Compound  Space group  Case  Theory  Remark  Result
an isolated pair of neutral K and Sn atoms  -  lowest electronic state found, spin-unrestricted  scalar-relativistic r2SCAN  -  ⟨S²⟩(R = 0.6 Å) 3.76; ⟨S²⟩(R = 0.7 Å) 3.76; ⟨S²⟩(R = 0.8 Å) 3.76; ⟨S²⟩(R = 0.9 Å) 3.76; ⟨S²⟩(R = 1 Å) 0.76; ⟨S²⟩(R = 1.1 Å) 0.76
wurtzite Al$_{0.75}$Sc$_{0.25}$N alloyed with Ga at 8.33% of the cation sites  -  (0001) film at 0% biaxial strain, one quasi-random Al32Sc12Ga4N48 cell, single domain  DFT (r2SCAN)  the same calculation in r2SCAN+rVV10 missed its lab check  effective d$_{33}$ of a film clamped by its substrate, along the film normal 7.97 pm/V
GeSi3  P-4m2  Bi on Ge's site, an ordered alloy, with the pure elements as reservoirs  rev-vdW-DF2 with HSE06 band edges  not checked against measurements  formation energy with the Fermi level at midgap 1.47 eV; ground-state defect charge for E$_F$ − E$_V$ = E$_g$/2 1 e
gaseous AlH2(vinyl)⁻  -  doublet, anion of: dihydrido(vinyl)aluminium  ωB97X-D3(BJ)  -  ZPE 1.439 eV; lowest vibrational frequency in the harmonic approximation 161 1/cm; highest harmonic vibrational frequency 3147 1/cm
a-SiO$_2$ slab with 4.1 surface OH per nm²  -  reaction O-H* + SiPh(OMe)3 → O-SiPh(OMe)2* + MeOH (SiPh(OMe)3 = trimethoxy(phenyl)silane), 1.45 nm² cell, gas at 10 Pa  transition-state theory on r2SCAN+rVV10  this method missed its lab check on sticking probabilities; one patch of a glass that a learned potential made; the slab has a lower form  Arrhenius parameter E$_a$ for the rate constant from the adsorbed state at 250 °C 1.29 eV; log10 of the prefactor of the reaction from the adsorbed state in s⁻¹ at 250 °C 10.8; log10 of the surface reaction rate constant relative to the adsorbed state, k in s⁻¹, T = 250 °C -1.6; log10 of the back-reaction rate constant in s⁻¹ at 250 °C -1.8; log10 of the fraction of impinging molecules that react at 250 °C -8.6
a-HfO$_2$ slab with 6.7 surface OH per nm²  -  reaction [C6H5S]* + Hf(NMe2)4 → NMe2* + [C6H5S]Hf(NMe2)3 (Hf(NMe2)4 = tetrakis(dimethylamido)hafnium) at a full inhibitor layer of benzenethiol (bound by PhSH + OH* → C6H5S* + H2O; 4.2 per nm²), less one molecule per cell,, 1.19 nm² cell, gas at 10 Pa  transition-state theory on rev-vdW-DF2//r2SCAN+rVV10  not checked against measurements; from a constrained structure, not a true saddle; one patch of a glass that a learned potential made; the true top may be higher; with estimated vibrations  Arrhenius parameter E$_a$ for the rate constant from the adsorbed state at 250 °C 0.24 eV; log10 of the surface reaction rate constant relative to the adsorbed state, k in s⁻¹, T = 250 °C 6.9; log10 of the back-reaction rate constant in s⁻¹ at 250 °C 10.7; log10 of the fraction of impinging molecules that react at 250 °C -6.2
single Mo adatom on the Al(100) surface  -  -  DFT (PBEsol)  the same calculation in r2SCAN+rVV10 missed its lab check on barriers; the adatom is metastable, as it's lower once it enters or rearranges the surface; functionals disagree on its spin  energy barrier for the exchange mechanism with a surface atom 0.097 eV
e + GeCl(NH$_2$)$_3$ → Cl + Ge(NH$_2$)$_3$+ + 2e (dissociative ionization, gas phase)  -  -  ωB97M-V//ωB97X-D3(BJ)  not checked against measurements  thermodynamic energy threshold E$_{thr}$ at 0 K 10.30 eV
underdense amorphous InGaZnO$_4$ of density 5.24 g/cm³  -  Zn atom (bonded to 4 O; 2.44 Å from the defect) at interstitial H (charge -1; as a hydroxyl; nearest metals Zn at 2.4 Å, Ga at 2.6 Å, In at 2.6 Å, In at 2.7 Å and Ga at 2.9 Å)  DFT (r2SCAN)  not checked against measurements; a learned potential made the glass; metals trap two of the electrons, and in HSE06 such forms are almost never as stable as charge +1; without the cell's charged background, about 0.2 eV higher per unit of positive charge; with the core hole its sign may differ  initial-state Zn 1s core-level binding energy shift relative to the Zn average in the defect-free film 0.20 eV; Zn 1s BE shift (initial state only, same atom, defective minus pristine) 0.47 eV
molybdenite (molybdenum(IV) sulfide)  P6$_3$/mmc  Ag$_{Mo}$ center  DD-RSH-CAM  a charge may not be stable; a further charge may be stable  lowest stable charge state -2 e
sapphire (aluminium oxide)  -  Cl$_{O}$ center, charge +1, no free-carrier scattering, 1e20 defects/cm³, averaged over directions  r2SCAN + T-matrix and Boltzmann transport  this method missed its lab check on dopants that give free carriers; the defect's scattering is probably a little low  phonon thermal conductivity at 300 K with defect-induced force-constant changes but no mass difference 35.0 W/m·K
In-Ga-O in the amorphous phase (In:Ga at. ratio 1:1)  -  O atom (bonded to 3 Ga; 2.82 Å from the defect) at an O vacancy holding two H (charge +2; as one H on metal and a hydroxyl; the missing O was bonded to 1 In and 2 Ga; nearest metals Ga at 1.6 Å, In at 2.1 Å, Ga at 2.7 Å, Ga at 3.0 Å and In at 3.2 Å)  DFT (r2SCAN)  such values missed their lab check; a learned potential made the glass  electric quadrupole coupling constant C_Q of the O-17 nucleus 6.19 MHz; quadrupolar asymmetry 0.48
free-standing (010) slab of antipolar orthorhombic (Pbca) Hf$_{0.5}$Zr$_{0.5}$O$_2$ with 6 cation layers  -  indexed on a 10.0 × 5.2 × 5.1 Å cell, Hf and Zr in alternate planes, at +3% biaxial strain, bare  r2SCAN+rVV10  not checked against measurements; it may have no barrier to the lower form; only metastable  interplanar spacing of cation planes 1 and 2, indexed from the surface with the higher vacuum energy level 2.477 Å; interplanar spacing of cation planes 2 and 3, indexed from the surface with the higher vacuum energy level 2.582 Å; interplanar spacing of cation planes 3 and 4, indexed from the surface with the higher vacuum energy level 2.565 Å; interplanar spacing of cation planes 4 and 5, indexed from the surface with the higher vacuum energy level 2.648 Å; interplanar spacing of cation planes 5 and 6, indexed from the surface with the higher vacuum energy level 2.530 Å
rhombohedral germanium monotelluride  -  Co$_{Ge}$ center  r2SCAN+rVV10  -  shortest Co–Te bond length, q = 0 2.67 Å; displacement of Co from the lattice site in charge state 0 0.08 Å; shortest Co–Te bond length, q = -1 2.64 Å; displacement of Co from the lattice site in charge state -1 0.04 Å; shortest Co–Ge bond length, q = -3 2.25 Å; displacement of Co from the lattice site in charge state -3 3.09 Å
Al_Se defect in a free-standing 2H-MoSe$_2$ monolayer  -  -  hybrid DFT (HSE06)  such sites, shapes and spins missed their lab check  M$_{tot}$ (spin only, q = +1) 2 μB; nearest-neighbor Al–Mo distance in charge state +1 2.71 Å; net atomic charge of Al from Bader analysis, charge state +1 0.90 e; nearest-neighbor Al–Mo distance in charge state 0 2.74 Å; net atomic charge of Al from Bader analysis, charge state 0 0.76 e; M$_{tot}$ (spin only, q = -1) 0.0 μB
the aqueous cleavage of the Si-N bond of Si(NH2)2F-NHSiH3 (a cluster model of silicon nitride) by HF2⁻  -  4 further explicit waters, etchant at 1 mol/L, associative path  r2SCAN-D4/SMD//B3LYP-D4  this method missed its lab check  ΔG of the reactant complex vs. separated reactants (25 °C) 14.1 kJ mol⁻¹; ΔG$_{TS1}$ referenced to the separate reactants (Si–F bond making and H transfer, T = 25 °C) 31.8 kJ mol⁻¹; ΔG for forming the first intermediate, an adduct, from the separate reactants at 25 °C -7.1 kJ mol⁻¹; relative free energy of the second transition structure (H transfer) at 25 °C, with the sum of the isolated reactants set to zero -4.1 kJ mol⁻¹; ΔG(IM2) relative to isolated reactants (adduct, T = 25 °C) -38.7 kJ mol⁻¹; Gibbs free energy of TS3 (Si-F bond formation) relative to the separated reactants at 25 °C 10.6 kJ mol⁻¹